Simulation summary

[HSE06 on r2SCAN+rVV10 geometries] Pca2₁ ZrO2 with Gd on 6.25% and Ta on 6.25% of the cation sites, stress-free, one quasi-random Zr28Gd2Ta2O64 cell, uniform polarization reversal with oxygen crossing the cation planes, through Pbcm (remark: 4f levels left out): computed band-gap energy (at the transition state) = 5.23 eV
[HSE06-D3//r2SCAN+rVV10] ZnEt2 adsorbed on bare β-Si3N4(0001), coverage 0.67 per nm², reacted: split into ZnC2H5 (on N and Si) and C2H5 (on Si), 1 Zn-C bond opened (remark: not checked against measurements; the surface is metastable, as it has a lower form; other products may be lower): adsorption energy of the reacted state relative to the gas-phase molecule (negative if exothermic) = -4.66 eV
[PBE0-D3(BJ)//ωB97X-D3(BJ)] gas-phase dissociative ionization e⁻ + Hf(NMe2)3(OH) → Hf(NMe2)2(OH)⁺ + NMe2 + 2 e⁻ (remark: not checked against measurements): thermochemical onset at 0 K = 9.48 eV
[r2SCAN+rVV10] AlMe2(OiPr) adsorbed on α-cristobalite SiO2(101) with 2.4 OSiMe3 and 2.4 OH per nm², coverage 0.61 per nm², intact (remark: distant slab atoms move, so it may depend on the cell's size; one of several forms of this termination): shortest Al(adsorbate)-O(surface) bond length = 2.01 Å, largest change in Al-O bond length on adsorption = 0.023 Å, largest change in Al-C bond length on adsorption = 0.022 Å